Calculated properties

Q: What does DFT (r2SCAN) give for the Sm3MnAlS7 (10-10) surface in P63, #173 (outermost layer a half layer of Mn, subsurface 2 S, from the bulk band edges) (remark: 4f levels left out)?
A: The electron affinity is 3.10 eV.

Task: estimate the DFT (r2SCAN) result for B<sub>4</sub>O<sub>12</sub>Sc<sub>3</sub>Y(10-11) in R32, No. 155 (top layer O, then O and B, from the bulk band edges).
Answer: electron affinity 2.25 eV